DFT results

Calculations on a nearest-neighbor F(O)–H(i) pair in quartz-type GeO2 (q = 0, point group C1) with r2SCAN meta-GGA yield a bond length H-Ge (at the defect) of 1.488 Å, a bond length F-Ge (at the defect) of 1.739 Å and a net spin moment of 0 μB.